Simulation summary

* Ca2PtZn2 (space group #12): DFT-r2SCAN (remark: metallic, and in good metals electrons carry most of the heat) Pugh ratio (K/G) 2.67, longitudinal acoustic velocity 3.48 km s⁻¹, shear wave velocity 1.74 km s⁻¹, Debye-averaged speed of sound 1.95 km s⁻¹, characteristic Debye temperature Θ 206 K, theoretical minimum κL 0.49 W/(m·K)
* La4SiTeSe2 (space group P2/m): r2SCAN+rVV10 unscreened Drude plasma energy 3.50 eV, minimum Drude plasma frequency over polarization directions 3.13 eV, lowest plasmon energy 11.22 eV, absorptance averaged over the solar spectrum in the opaque limit 63 %, light transmittance τv of a 10 nm layer 57 %, hyperbolic bandwidth 0.00 eV
* Ca3ZnSi2 (space group Pnma): DFT-r2SCAN ΔEf -0.5 eV atom⁻¹
* C6H16N2O6 (space group P21): r2SCAN+rVV10 calculated band-gap energy 4.2 eV
* CaBiInBr6 (space group #163): r2SCAN + SOC valence-band spin splitting 0.00 meV, valence-band linear Rashba/Dresselhaus spin-splitting coefficient 0.00 eV Å, SOC-induced conduction-band spin splitting 0.00 meV, spin-splitting strength α in the conduction band 0.00 eV Å
* SnN2F2 (space group #8): r2SCAN+rVV10 energy spacing of the two uppermost valence bands 2.84 eV
* Cu3Ag (space group #12): DFT-r2SCAN ε2 at 3 eV excluding the intraband (Drude) term 6.2, ε2 at 5 eV excluding the intraband (Drude) term 5.2
* Na2LiScCl6 (space group #146): DFT-r2SCAN unsigned quadrupole coupling constant (QCC) of Sc 0.262 MHz, frequency of the uppermost Sc NQR line 0.056 MHz
* Ru2ZrSn (space group #123), Mössbauer signal from 99Ru nuclei: DFT-r2SCAN Ru Mössbauer shift δ (w.r.t. Ru metal) -0.52 mm/s, nuclear quadrupole coupling constant of ruthenium -0.26 mm/s, Ru-site Vzz -3.35 ×10²¹ V/m², EFG asymmetry parameter η at the Ru site 0.67
* BaMn3(PO4)3 (space group #74): r2SCAN+U opposite-spin valence band edge below the VBM 1.35 eV, spin splitting between the conduction band edges 2.95 eV
* PtAgAu (space group C2/m): DFT-r2SCAN ε2 at 3 eV excluding the intraband (Drude) term 11, ε2 at 5 eV excluding the intraband (Drude) term 5.2
* Ca5Ge3O11 (space group #2): r2SCAN shifted to the HSE06 gap refractive index n at 41° from [100] (λ = 589 nm) 1.75, refractive index at 589 nm in a direction 46° from the b axis 1.77, refractive index n at 49° from [100] (λ = 589 nm) 1.78
* Ti5VAu2 (space group P-4m2): DFT-r2SCAN shear modulus μ 79.1 GPa, E 201 GPa, lateral contraction ratio ν 0.27, volumetric mass density 8.78 g/cc, inverse volume compressibility 144 GPa, A^U 0.07
* Zr3Zn3C (space group #227): DFT-r2SCAN volume 16 A^3/atom
* SrLaPd2In4 (space group #38): DFT-r2SCAN La 5d PDOS per atom integrated over occupied states 2.1, occupied La 5d band centre relative to EF -2.42 eV, La 4f PDOS per atom integrated over occupied states 0.2, occupied La 4f band centre relative to EF -1.72 eV, Pd 4d PDOS per atom integrated over occupied states 9.3, occupied Pd 4d band centre relative to EF -3.28 eV
* Tl6PuBr8 (space group #162): r2SCAN+U plutonium site moment 5.48 μ_B
* Sr2BiCoO6 (space group #87): r2SCAN+U ΔEf -2.0 eV atom⁻¹
* K3Pr2AcS6 (space group #12): DFT-HSE06 (remark: 4f levels left out) calculated direct band gap 3.55 eV, calculated band gap in the presence of spin-orbit coupling 3.28 eV, calculated smallest direct gap including spin–orbit coupling (SOC) 3.51 eV
* Mg2FeCuGa4 (space group #38): DFT-r2SCAN stiffness coefficient c44 30.0 GPa, stiffness coefficient c55 42.8 GPa, stiffness coefficient c66 39.4 GPa
* Hg3PaS2Cl6 (space group C2/m): r2SCAN+rVV10 volume 28 A^3/atom
* Ba2Ag3Zn4Al (space group #115): DFT-r2SCAN ΔEf -0.2 eV atom⁻¹
* La5C2Cl9 (space group #2): r2SCAN shifted to the HSE06 gap calculated absorption onset relative to the band gap 0.03 eV, E_onset (direct absorption, α = 10/μm) 2.53 eV, α at 589 nm (direct transitions only) 0.00 per μm, ideal solar cell efficiency for a 0.5 μm thick absorber with direct absorption only 13.5 %
* Si (elemental silicon) (space group #55): r2SCAN shifted to the HSE06 gap calculated absorption onset relative to the band gap 0.64 eV, E_onset (direct absorption, α = 10/μm) 2.80 eV, α at 589 nm (direct transitions only) 0.78 per μm, ideal solar cell efficiency for a 0.5 μm thick absorber with direct absorption only 15.2 %
* Fr2GaCl5 (space group #107): r2SCAN+rVV10 distance between the nearest gallium and chlorine atoms 2.22 Å, distance between the nearest francium and chlorine atoms 3.61 Å